DFT results

Crystal; Symmetry; Case; Method; B_0 [GPa]
MgHg2Te3; P-3m1, No. 164; -; PET-OMAD-S (machine-learned potential); 48
Ca3Zn2CdS3Se3; Cm; -; MACE-MPA-0 (machine-learned potential); 38
Au2HgGeS3Se; Cm; -; PET-OMAD-S (machine-learned potential); 38
LuNbO4; P2/c, No. 13; -; PBEsol; 164
NbCr2InB4; Pmmm, No. 47; -; PBEsol; 220
Nb5CoZn4; P4/mmm, No. 123; -; PBEsol; 166
Ca2Pt2In; Immm, No. 71; -; r2SCAN; 83
MgAgInSe2S; P1, No. 1; P1 order with 56% unlike pairs; MACE-MPA-0 (machine-learned potential); 44